transition-state theory on optB88-vdW//r2SCAN+rVV10 (no better than guessing on published processes) gives the initial uptake of HfCl4 after the inhibitor bis(dimethylamino)dimethylsilane (100 Pa; a full layer wherever it stays) on bare Co(0001) versus amorphous SiO2 with 4.1 OH per nm² (precursor at 10 Pa) (remark: r2SCAN+rVV10 missed its lab check on sticking probabilities; first steps on ideal surfaces, not a film's selectivity; one patch of a glass that a learned potential made; the limits are for a further step that takes 1 s or no time; the slab has a lower form; this approach missed its lab check on selectivity; uptake on Co(0001) may be too high; uptake on SiO2 is rough) a lower bound on log10 of the ratio of uptake rates, Co(0001) to SiO2, at 350 °C of -1.2 and an upper bound of log_10(r_Co(0001)/r_SiO2), r = uptake rate, at 350 °C of 0.9.